First-principles data

[DFT (PBE)] SiMoN2 (P3m1), neutral Mo vacancy, 36-atom cell, from the pure elements: energy of formation = 3.7 eV
[AM05] MgGeNP (P3m1): computed VBM–CBM gap = 1.4 eV
[DFT (PBEsol)] ordered AlP₀.₂As₀.₈ (Cm), neutral antisite P on the As sublattice (site 4 of 4), 30-site supercell: average outward relaxation of the first-neighbor shell around the defect = -0.064 Å, largest host-atom relaxation distance = 0.067 Å
[DFT (PBEsol)] rutile TiO₂, Bi incorporated on the Ti sublattice, site fraction 1/8: cell parameter a = 4.663 Å, c lattice constant = 3.019 Å, ⟨d⟩ from the doped site to its 6 NNs = 2.179 Å, change in average atomic volume = 5.685 %
[DFT (PBE)] TiSi (Cmmm), (100) face, 9.1 Å thin film: average nearest-neighbour interatomic distance = 2.634 Å, film thickness (nucleus to nucleus) = 7.377 Å, min. internuclear distance = 2.608 Å
[DFT (PBEsol)] WMoN (R3m), (11-20) surface, 5.7 Å film: average nearest-neighbour interatomic distance = 2.011 Å, film thickness (nucleus to nucleus) = 4.408 Å, min. internuclear distance = 1.954 Å
[HSE06 hybrid DFT] SnGe₂S₃ (P3m1), (112̄0) face, 5.8 Å thin film: EA = 3.8 eV
[HSE06@PBE] PtSnS₄ (P2/m), 2D sheet, layer count 3: computed VBM–CBM gap = 1.9 eV
[r2SCAN meta-GGA] SiGe (P63mc), (10-10) surface, 13.6 Å film, hydrogen-capped: ionization potential (IP) = 4.5 eV
[rigid-ion Morse (force field)] ZnMgSiGeO₆ (R3): elastic Debye temperature θ_D = 665.4 K
[DFT (PBEsol)] GeSiN₂O (P2₁), (100) face, 4.8 Å thin film: average nearest-neighbour interatomic distance = 1.668 Å, film thickness (nucleus to nucleus) = 3.296 Å, min. internuclear distance = 1.614 Å
[rev-vdW-DF2] TlGeF₃ (P2₁/m), 2D sheet, layer number N = 1: EA = 2.1 eV
[DFT (PBEsol)] CdGeBr₂Cl₄, 2D sheet: average nearest-neighbour interatomic distance = 2.397 Å, z_max − z_min of the atomic positions = 3.058 Å, cell parameter a = 6.510 Å, lattice parameter b = 11.03 Å, avg. distance from Br to its 2 NNs = 2.596 Å, avg. distance from Cl to its 2 NNs = 2.473 Å
[DFT (PBEsol)] trigonal Se, neutral H interstitial, 27-atom supercell, elemental reference states (remark: doubtful): energy of formation = 0.7 eV
[r2SCAN meta-GGA] ordered Cs₀.₅Rb₀.₅O (Imm2): ΔH_f = -1.1 eV per atom
[MACE-MPA-0 (machine-learned potential)] NiCoB (Ima2), (010) face, 4.9 Å thin film: surface energy γ = 2.9 J m⁻²
[r2SCAN+rVV10] AsSbSe3 (Pnma), Sn substituting for Sb, 1 in 8 (remark: doubtful: it includes the strain energy of another functional's geometry): substitutional energy = 0.3 eV
[DFT-LDA] Zn₂CuMgO₄ (Pm): avg. distance from Cu to its 4 NNs = 1.948 Å
[PBE+D3(BJ)] SiSSe (P3m1), 2D sheet, layer count 2 (remark: doubtful): ionization potential (IP) = 5.3 eV
[DFT (PBEsol)] Sn₂Cr (P6₂22), (0001) face, 7.4 Å thin film: surface energy γ = 0.6 J m⁻²
[DFT (PBE)] TaNb3N4 (Fmm2): density of electronic states g(E) within roughly 0.4 eV on either side of the Fermi level = 0.111 states/eV per atom
[r2SCAN meta-GGA] skutterudite CoSb₃, neutral Sb vacancy, 32-atom simulation cell, Sb-rich chemical potentials: energy of formation = 2.9 eV
[SCAN] ordered NbW₀.₅Mo₀.₅ (Pmm2): density of electronic states g(E) within roughly 0.4 eV on either side of the Fermi level = 0.647 states/eV per atom
[rSCAN] VTiO₃ (R3c), Pb incorporated on the vanadium sublattice, x_Pb = 12.5% (remark: not the ground state): total spin magnetic moment of the cell = 21 μ_B, largest on-site spin moment = 2.346 μ_B